DFT results

Q: What does DFT (LDA) give for a freestanding sheet of Po₃Bi₂ (2L, θ = 0°, Po aligned over a deeper Po atom)?
A: The ionization potential (IP) is 4.9 eV.

Task: estimate the r2SCAN+D3(BJ) result for a freestanding sheet of Sb₂S₂Te (bilayer, parallel stacking, S over Te).
Answer: ionization potential (IP) 5.9 eV

Q: What does r2SCAN+rVV10 give for a freestanding sheet of PbAt₂ (180°-twisted bilayer, At-on-At stacking)?
A: The ionization potential (IP) is 5.9 eV.

Q: What does HSE06+D3 give for a freestanding sheet of SrH₂S₂ (bilayer, parallel stacking, H over Sr)?
A: The ionization potential (IP) is 6.0 eV.

Q: What does HSE06+D3(BJ) give for a freestanding sheet of SnHgSe₂ (tin mercury selenide) (parallel-stacked bilayer with Se in the hollow position) (remark: doubtful)?
A: The ionization potential (IP) is 4.3 eV.

Task: estimate the rev-vdW-DF2 result for a sheet of InGaSSe2 (remark: doubtful).
Answer: ionization potential (IP) 5.0 eV

Task: estimate the r2SCAN+rVV10 result for a sheet of CrSCl (remark: doubtful).
Answer: ionization potential (IP) 7.0 eV

Q: What does HSE06+D3 give for a sheet of SiS2 (two layers, parallel, S over a deeper S)?
A: The ionization potential (IP) is 7.0 eV.

Task: estimate the r2SCAN+D3(BJ) result for a sheet of Po2Bi2S (two layers, parallel, Po over S).
Answer: ionization potential (IP) 5.0 eV

Q: What does TASK give for a freestanding sheet of NbS₂H (double layer, interlayer rotation 180°, S at the Nb top site)?
A: The ionization potential (IP) is 6.6 eV.

Task: estimate the MS-B86bl result for a freestanding sheet of boron monoselenide (double layer, interlayer rotation 180°, Se at the B top site).
Answer: ionization potential (IP) 5.5 eV

Q: What does r2SCAN+D3(BJ) give for a freestanding sheet of HfSSe (double layer, interlayer rotation 180°, Se at the S top site) (remark: doubtful)?
A: The ionization potential (IP) is 6.0 eV.